Simulation summary

monoclinic Ag<sub>2</sub>CdSnTeSe<sub>3</sub> [Cm], temperature: 300, doping: 20 / r2SCAN with spin-orbit coupling / (S²σ)_max for electron doping (CRTA, τ = 10 fs, T = 300 K) 0.7 μW/(cm K²) / (S²σ)_max for electron doping along the highest-PF axis (CRTA, τ = 10 fs, T = 300 K) 0.7 μW/(cm K²) / hole m*<sub>cond</sub> at p = 10²⁰ cm⁻³ and 300 K 0.58 m₀ / (S²σ)_max for hole doping (CRTA, τ = 10 fs, T = 300 K) 6.1 μW/(cm K²) / doping-optimized p-type power factor along the most favorable axis at 300 K for a 10 fs scattering time 12.6 μW/(cm K²)